Computed values

Q: What does r2SCAN+rVV10 give for monoclinic Cs2PrSmS4 (space group P2/m, #10)?
A: The effective mass of electrons along the crystallographic b axis is 0.46 m_e, the electron effective mass along [100] is 0.48 m_e and the m_e* (⊥ ab) is 0.61 m_e.

Task: estimate the r2SCAN+rVV10 result for orthorhombic SmDyS2I2 (space group Pmm2, #25).
Answer: electron effective mass along [100] 0.56 m_e, effective mass of electrons along the crystallographic b axis 1.3 m_e and electron effective mass m_e* along the c direction 1.8 m_e

Task: estimate the r2SCAN result for Hf2Pt2InSb (space group I-42d).
Answer: m_e* in the ab plane 0.85 m_e and electron effective mass m_e* along the c direction 0.78 m_e

Task: estimate the r2SCAN+U+rVV10 result for CrP5O15 (space group P21/m).
Answer: electron m* at 2° relative to [10−1] 3.1 m_e and electron m* at 28° relative to [101] 22 m_e

Task: estimate the r2SCAN+rVV10 result for monoclinic CsAuSe2S (space group C2/c, #15).
Answer: m_e* (⊥ ab) 0.34 m_e, effective mass of electrons along the crystallographic b axis 0.55 m_e and electron effective mass along [100] 0.86 m_e

Task: estimate the r2SCAN result for La5MgRe3O16 (space group P-1).
Answer: electron m* at 15° relative to [1−10] 12 m_e and electron m* at 11° relative to [101] 42 m_e

Q: What does r2SCAN give for orthorhombic Ba2InGaO5 (space group Cmc21, #36)?
A: The electron effective mass along [100] is 0.31 m_e, the effective mass of electrons along the crystallographic b axis is 0.38 m_e and the electron effective mass m_e* along the c direction is 0.45 m_e.

Task: estimate the r2SCAN result for Ba2YF7 (space group P21/c).
Answer: electron effective mass at 19° from the a axis 0.59 m_e, effective mass of electrons along the crystallographic b axis 0.69 m_e and electron effective mass along a direction 19° from the reciprocal axis c* 0.71 m_e

Q: What does r2SCAN give for trigonal Rb2In4O7 (space group P-31m, #162)?
A: The m_e* in the ab plane is 0.27 m_e and the electron effective mass m_e* along the c direction is 0.32 m_e.

Task: estimate the r2SCAN result for trigonal PbSnTeO6 (space group P-31c, #163).
Answer: m_e* in the ab plane 0.42 m_e and electron effective mass m_e* along the c direction 0.57 m_e

Task: estimate the r2SCAN result for orthorhombic Rb3AgSi4 (space group Pmmn, #59).
Answer: electron effective mass m_e* along the c direction 0.43 m_e, electron effective mass along [100] 0.63 m_e and effective mass of electrons along the crystallographic b axis 0.88 m_e

Q: What does r2SCAN+rVV10 give for monoclinic NaTl3Pu2Se6 (space group C2/m, #12)?
A: The effective mass of electrons along the crystallographic b axis is 6.6 m_e and the electron effective mass at 3° from the a axis is 20 m_e.

Task: estimate the r2SCAN+rVV10 result for monoclinic FrY5S8 (space group C2/m, #12).
Answer: effective mass of electrons along the crystallographic b axis 0.31 m_e, electron m* at 30° relative to [101] 1.5 m_e and electron m* at 10° relative to [10−1] 2.6 m_e

Q: What does r2SCAN+rVV10 give for orthorhombic InBr (space group Cmcm, #63)?
A: The electron effective mass m_e* along the c direction is 0.15 m_e, the electron effective mass along [100] is 0.30 m_e and the effective mass of electrons along the crystallographic b axis is 0.39 m_e.

Q: What does r2SCAN+U give for NiCo2O4 (space group Imma)?
A: The electron effective mass along [100] is 2.4 m_e, the effective mass of electrons along the crystallographic b axis is 2.5 m_e and the electron effective mass m_e* along the c direction is 2.6 m_e.

Task: estimate the r2SCAN+rVV10 result for orthorhombic KAu2AsS4 (space group I222, #23).
Answer: electron effective mass m_e* along the c direction 0.94 m_e, effective mass of electrons along the crystallographic b axis 1.1 m_e and electron effective mass along [100] 2.1 m_e